DFT results

Compound; Case; Method; Remark; Log10 of the equilibrium fractional coverage by the intact molecule, ignoring reactions (250 °C)
amorphous HfO2 with 6.7×10¹⁴ OH/cm²; "GaCl3 adsorbed on a full inhibitor layer of (dimethylamino)trimethylsilane (bound by SiMe3(NMe2) + H* → SiC3H9* + C2H7N; 2.5 per nm²), 1.19 nm² cell, gas at 10 Pa"; transition-state theory on optB88-vdW//r2SCAN+rVV10; "not checked against measurements; one patch of a glass that a learned potential made; with estimated vibrations"; 0.0